Formula	Space group	Method	Remark	Result
ScNiBi(110) with a cubic CdSe(110) overlayer	-	r²SCAN+rVV10	-	work of separation per unit area 1.50 J m-2; shortest distance across the interface 2.42 Å; interface dipole 0.464 eV
Co(0001) on La-ended La2SiO5(010) (X1 oxyorthosilicate structure)	-	r²SCAN+rVV10	-	interface spacing 1.61 Å
tetragonal HfO₂(001) with a Fe₂B(001) overlayer	-	r²SCAN+rVV10	-	shortest distance across the interface 1.41 Å; interface dipole 0.821 eV
Fm-3m HfN(100) on F-43m BN(100)	-	r²SCAN+rVV10 with HSE06 band edges	this method failed a lab check: a barrier's change between two metals on one substrate	ΦBn 2.11 eV; ΦBp 3.68 eV
BiLu0.25Al0.75O3/AgNbO3 heterostructure on a (001) BiLu0.25Al0.75O3 substrate	-	a dielectric-dependent hybrid with spin–orbit coupling	-	valence band discontinuity ΔEv (positive if higher in BiLu0.25Al0.75O3) -0.131 eV; calculated band gap Eg of BiLu0.25Al0.75O3 3.15 eV; calculated band gap Eg of AgNbO₃ 2.08 eV
PbSb₂O₆(101̄1)/Ta₃N₅(001) heterostructure, fit 3	-	r²SCAN+rVV10 with HSE06 band edges	-	valence band discontinuity ΔEv (positive if higher in PbSb₂O₆) -0.935 eV; conduction band discontinuity ΔEc (positive if higher in PbSb₂O₆) 0.0443 eV
Cc Ga2Se3(010) on P4mm BaTiO3(110)	-	r²SCAN+rVV10 with HSE06 band edges	-	valence band discontinuity ΔEv (positive if higher in Ga₂Se₃) 2.59 eV; conduction band discontinuity ΔEc (positive if higher in Ga₂Se₃) 1.36 eV
P6/mmm ThIr5(0001) on P63/mmc GaS(0001)	-	r²SCAN+rVV10 with HSE06 band edges	this method failed a lab check: a barrier's change between two metals on one substrate	ΦBn 0.650 eV; ΦBp 1.63 eV
Pm-3m TmTl(100) on I-42d CuInS2(110)	-	r²SCAN+rVV10 with HSE06 band edges	this method failed a lab check: a barrier's change between two metals on one substrate; 4f levels left out	ΦBn 0.0488 eV; ΦBp 1.14 eV
Rb₂HgO₂(110)/Sb₂Te₃(0001) heterostructure	-	r²SCAN+rVV10 with HSE06 band edges	-	valence band discontinuity ΔEv (positive if higher in Rb₂HgO₂) -0.669 eV; conduction band discontinuity ΔEc (positive if higher in Rb₂HgO₂) 2.51 eV
(103) tetragonal PrPd₂As₂ surface	I4/mmm, tetragonal	PBEsol	-	surface energy per unit area 0.74 J m-2
NaI(110)/BiAlO₃(112̄0) heterostructure	-	r²SCAN+rVV10 with HSE06 band edges	-	valence band discontinuity ΔEv (positive if higher in NaI) 0.987 eV; conduction band discontinuity ΔEc (positive if higher in NaI) 1.78 eV
P21/c Ba3P14(011) on P63/mmc MoSe2(0001)	-	r²SCAN+rVV10 with HSE06 band edges	-	valence band discontinuity ΔEv (positive if higher in Ba₃P₁₄) -0.331 eV; conduction band discontinuity ΔEc (positive if higher in Ba₃P₁₄) 0.702 eV
1L-PdS₂/1L-MoSeS	-	r²SCAN+rVV10	-	Eb 16.8 meV/Å^2; interlayer separation 3.21 Å; interface dipole -0.0848 eV
Bi₂GeTe₄(0001) with a Bi₂Al₄O₉(010) overlayer	-	r²SCAN+rVV10	-	work of separation per unit area 0.166 J m-2; shortest distance across the interface 3.48 Å; interface dipole 0.00219 eV
P63/mmc GaSe(0001) on P-4m2 CdZnTe2(112) [zincblende (110)]	-	r²SCAN+rVV10	-	work of separation per unit area 0.179 J m-2; shortest distance across the interface 3.71 Å; interface dipole -0.0539 eV
Cd–CdTe(110) interface	-	r²SCAN	-	interface energy per unit area 0.539 J m-2
CoSb₃(110)/Si(110) heterostructure	-	r²SCAN+rVV10 with HSE06 band edges	-	valence band discontinuity ΔEv (positive if higher in CoSb₃) 0.305 eV; conduction band discontinuity ΔEc (positive if higher in CoSb₃) -0.0170 eV
GaN channel with an amorphous Lu₀.₉Ti₀.₁O₁.₅₅ dielectric	-	r²SCAN with hybrid band edges	a learned potential made the glass; this method failed a lab check: barrier for electrons	conduction band offset (Lu₀.₉Ti₀.₁O₁.₅₅ relative to GaN) 1.41 eV
F-43m HoAuSn(110) on P-4m2 AlGaAs2(112) [zincblende (110)]	-	r²SCAN+rVV10	-	work of separation per unit area 1.48 J m-2; shortest distance across the interface 2.57 Å; interface dipole -0.514 eV
Cu₂ZnSiTe₄(001)/CuGaO₂(011̄2) heterostructure	-	r²SCAN+rVV10 with HSE06 band edges	-	valence band discontinuity ΔEv (positive if higher in Cu₂ZnSiTe₄) 1.41 eV; conduction band discontinuity ΔEc (positive if higher in Cu₂ZnSiTe₄) -0.156 eV
YPtSb(110) with a Pt₂Si(112) overlayer	-	r²SCAN+rVV10	-	shortest distance across the interface 2.45 Å; interface dipole 1.67 eV
Cu(110) with a Ti₃SiC₂(0001) overlayer, fit 4	-	r²SCAN+rVV10	-	work of separation per unit area 4.01 J m-2; shortest distance across the interface 2.48 Å; contact potential difference Φ(Ti₃SiC₂) − Φ(Cu) 0.310 eV
Ni(001) on MgAl2O4(001) (spinel structure)	-	r²SCAN+rVV10 with HSE06 band edges	-	ΦBn 3.31 eV
FeCo(110) on a RbLuS₂(0001) substrate, fit 2	-	r²SCAN+rVV10 with HSE06 band edges	this method failed a lab check: a barrier's change between two metals on one substrate	ΦBn 3.02 eV; ΦBp 0.214 eV
Sr5Ga6O14	P21/c	r²SCAN	-	G 37 GPa; Young's modulus 100 GPa
6H SiC(101̄0) with a HfS₂(0001) overlayer, fit 3	-	r²SCAN+rVV10	-	shortest distance across the interface 1.86 Å
I4/mmm ZrAl3(101) on P63/mmc Ru(10-10), fit 4	-	r²SCAN+rVV10	-	work of separation per unit area 4.53 J m-2; shortest distance across the interface 2.30 Å; contact potential difference Φ(ZrAl₃) − Φ(Ru) -0.525 eV
Ge(100) with a Gd₃BiO₃(100) overlayer	-	r²SCAN+rVV10	-	shortest distance across the interface 2.78 Å; interface dipole -1.72 eV
TiO₂(110) (P4₂/mnm)/InAs(110) heterostructure	-	r²SCAN+rVV10 with HSE06 band edges	-	valence band discontinuity ΔEv (positive if higher in TiO₂) -1.87 eV; conduction band discontinuity ΔEc (positive if higher in TiO₂) 1.22 eV
Pt(001) on MgO(110) (rock salt structure)	-	r²SCAN+rVV10	-	interface spacing 2.16 Å
P42/mnm MgF2(100) on R-3m NiBr2(0001)	-	r²SCAN+rVV10	-	work of separation per unit area 0.193 J m-2; shortest distance across the interface 3.17 Å; interface dipole 0.222 eV